Cr on Ti's site in rutile TiO2 (P42/mnm) (charge 0, spin 1, about C2 symmetry, nucleus: Ti with 6 O at 1.92 to 2.05 Å, 3.52 Å from the atom with the most spin, mean of 4 alike) was studied in DD-PBE0 on HSE06 geometries (remark: not checked against measurements), where its ⁴⁷Ti quadrupolar coupling constant equals -18.5 MHz.